DFT results

[r2SCAN+rVV10] a free-standing (110) film of 6 cation layers cut from tetragonal (P42/nmc) HfO2, indexed on a 3.6 × 3.6 × 5.2 Å cell, with 1 NH3 taken up on each face per 26 Å² cell (remark: not checked against measurements; it may have no barrier to the lower form; only metastable): in-plane cation–anion polar displacement magnitude δ∥ at the film center = 0.026 Å, absolute out-of-plane polar displacement of the cations with respect to the anions at mid-film = 0.000 Å